Computed values

bare Ru(0001) versus AlN(0001), with NH2 on three in four of the top Al atoms and NH3 on the rest, initial uptake of bis(ethylcyclopentadienyl)ruthenium after the inhibitor (dimethylamino)trimethylsilane (100 Pa; a layer with a one-molecule gap in each cell wherever it stays), precursor at 10 Pa
functional: transition-state theory on rev-vdW-DF2//r2SCAN+rVV10 (no better than guessing on published processes)
remark: this method missed its lab check on sticking probabilities; first steps on ideal surfaces, not a film's selectivity; this approach missed its lab check on selectivity; uptake on AlN may be too low; uptake on Ru(0001) may be too high
log10 of the Ru(0001)/AlN uptake rate ratio at 150 °C: 37.0
log10 of the Ru(0001)/AlN uptake rate ratio at 250 °C: 30.8
log10 of the Ru(0001)/AlN uptake rate ratio at 350 °C: 26.5